First-principles data

HfO2 (hafnium oxide) [Pca2_1], V(O) defect, charge +1, spin 1/2, on the O site with 3 Hf at a mean 2.10 Å, about C1 symmetry, nucleus: Hf with 6 O at 2.10 to 2.20 Å, with the most spin by HSE (remark: hardly checked against measurements for such a metal; the electron may be partly the host's own; the orbital term is left out, and may be large; the isotropic part lacks core polarization) -> A_iso(¹⁷⁷Hf) 195 MHz, ¹⁷⁷Hf dipolar HFC A_dip (A∥ = A_iso + 2A_dip) 13.6 MHz